Simulation summary

With PBEsol, we obtain for tetragonal Ti₂PbSrO₆ (P4/mmm) (+2.25% biaxial strain in the (001) plane) an E_strain of 12.87 meV/atom and a mean biaxial stress (tension positive) of 7.382 GPa.
With PBE+U, we obtain for tetragonal CdGd₂O₂Se₂ (P4₂/nmc) an average volume per atom of 21 Å³/atom.
With PBE, we obtain for monoclinic ZnMg₅O₆ (C2/m) an average volume per atom of 10 Å³/atom.
With PBEsol, we obtain for a two-dimensional crystal of Ge (remark: doubtful) a WF of 4.6 eV.
With PBE, we obtain for a two-dimensional crystal of SnGeSb₄Te₈ (+0.8% uniaxial strain in its plane, at right angles to a shortest lattice vector) a lateral strain ε_lat (in-plane) of -0.206 %.
Calculations on In2AlSb3 (C2221) with PBEsol yield a compression modulus of 46 GPa.
With PBE, we obtain for orthorhombic Ni₃Ru₃Fe₂ (Pmmm) (-1.2% uniaxial strain along [010]) a near-Fermi-level density of states (DOS, window half-width ≈ 0.2 eV) of 1.080 states/eV per atom, a spin polarisation near the Fermi level of 1.53 % and a maximum spin magnetic moment on a single atom of 2.378 Bohr magnetons.
Calculations on cubic Ag₂TiZn (Fm3̄m) (on the lattice of ZnTiPt2) with r2SCAN yield a calculated bandgap energy of 0.0 eV.
Experimentally, unstrained WO3 (P21/c) has a band gap of 2.7 eV. Calculations on orthorhombic WO₃ (Pbca) (+1% uniaxial strain along [001]) with PBE yield a calculated bandgap energy of 1.3 eV.
Calculations on tetragonal SnTiSr₂O₆ (P4/mmm) with PET-OMat-S (machine-learned potential) yield an average volume per atom of 13 Å³/atom.
With PBE, we obtain for Ta2NbC3 (I4/mmm) (+1.5% shear strain between [100] and [001]) a near-Fermi-level density of states (DOS, window half-width ≈ 0.2 eV) of 0.286 states/eV per atom, an E_strain of 1.417 meV/atom and a shear stress component of 2.686 GPa.
Calculations on tetragonal Hf₅CN₄ (I4/mmm) (-1.5% uniaxial strain along [110]) with PBE yield an average volume per atom of 12 Å³/atom.